monoclinic Mg₆S₅Se [C2/m, monoclinic] / DFT-PBEsol / average Mg-site bond length (6 nearest neighbors): 2.614 Å
monoclinic MgV₂O₆ (magnesium metavanadate) [C2/m, monoclinic] / DFT-PBEsol / average Mg-site bond length (6 nearest neighbors): 2.128 Å
monoclinic magnesium gold oxide MgAuO₂ [C2/m, monoclinic] / DFT-HSE06 / average Mg-site bond length (6 nearest neighbors): 2.323 Å
monoclinic magnesium lanthanum tantalum oxide Mg₂LaTaO₆ [P2₁/c, monoclinic] / DFT-r2SCAN / average Mg-site bond length (6 nearest neighbors): 2.204 Å
monoclinic lead magnesium selenide PbMg₅Se₆ [C2/m, monoclinic] / DFT-r2SCAN / average Mg-site bond length (6 nearest neighbors): 2.780 Å